Calculated properties

HSE06 predicts that KCdSb (P6_3/mmc, #194) has a volume per atom of 35.2 Å3/atom.